r²SCAN run on ferroelectric lithium tantalate [R3c], substitutional Be on the Ta site (Be_Ta) (remark: this charge state isn't settled) finished: nearest-neighbour distance dNN of Be (neighbour: O), charge +3 = 1.53 Å, Be displacement from the ideal lattice site, charge state +3 = 1.34 Å, nearest-neighbour distance dNN of Be (neighbour: O), charge +2 = 1.54 Å, Be displacement from the ideal lattice site, charge state +2 = 1.25 Å, nearest-neighbour distance dNN of Be (neighbour: O), charge +1 = 1.60 Å, Be displacement from the ideal lattice site, charge state +1 = 0.89 Å